{"compound": "water-solvated [Fe(C5H7O2)(OH)(H2O)2] complex", "system": "distorted trigonal bipyramidal, quintet, ligand bound by 2 carbonyl O; ligand, in any protonation state: acetylacetonate", "method": "ωB97M-V/SMD//B3LYP-D4 with no outer waters", "intrinsic atomic orbital charge on Fe [e]": 1.39, "intrinsic atomic orbital charge on the acetylacetonate ligand [e]": -0.75, "intrinsic atomic orbital charge on the hydroxide ligand [e]": -0.78, "mean intrinsic atomic orbital charge per water ligand [e]": 0.07, "intrinsic atomic orbital charge on the most positive H [e]": 0.432, "spin population on Fe": 3.75}